First-principles data

Within HISS, a Si dangling bond (backed by three Si, a centre of the Pb family) near the interface of SiO2 on pseudomorphic Si0.75Ge0.25(110) with the in-plane lattice constant of Si (0.9 Å into the Si0.75Ge0.25 from interface 1, total charge -1, reaction: Si-H + H in a bond of the channel → bare Si + H2) (remark: one path at one site in one model; the bonds that change differ from those named; the same calculation in HSE06 missed its lab check) is found to have an energy of the initial state relative to the neutral dangling bond alone, H2 in the gas and an electron at the conduction edge of Si0.75Ge0.25 of -0.02 eV, an energy of the transition state relative to the neutral dangling bond alone, H2 in the gas and an electron at the conduction edge of Si0.75Ge0.25 of 0.88 eV and an energy of the final state relative to the neutral dangling bond alone, H2 in the gas and an electron at the conduction edge of Si0.75Ge0.25 of -0.15 eV.